Calculated properties

rev-vdW-DF2 predicts that a single Rh-for-Ru substitution in the uppermost atomic plane of Ru(10-11) has a height h of Rh above the top atoms of the bare surface of 0.04 Å, an off-site displacement of Rh of 0.05 Å, a distance from the rhodium atom to its nearest ruthenium neighbor of 2.59 Å, a q_Bader(Rh) of -0.22 e and a maximum host-atom displacement of 0.02 Å. rev-vdW-DF2 predicts that a single Rh-for-Pt substitution in the uppermost atomic plane of Pt(111) has a height h of Rh above the top atoms of the bare surface of -0.09 Å, an off-site displacement of Rh of 0.09 Å, a distance from the rhodium atom to its nearest platinum neighbor of 2.74 Å, a q_Bader(Rh) of 0.21 e and a maximum host-atom displacement of 0.02 Å.